Calculations on an O atom (bonded to 3 Ga; 3.06 Å from the defect) at an O vacancy (charge 0; the missing O was bonded to 2 In and 1 Zn; nearest metals Zn at 1.6 Å, In at 1.9 Å, In at 1.9 Å, Ga at 3.3 Å and Zn at 3.6 Å) in amorphous InGaZnO4 generated with a cooling rate of 3 K/ps with r2SCAN (remark: not checked against measurements; a learned potential made the glass; with the core hole its sign may differ) yield an initial-state O 1s core-level binding energy shift relative to the O average in the defect-free film of 0.40 eV and an initial-state contribution to the O 1s binding energy shift, referenced to the same atom with no defect present of 0.07 eV.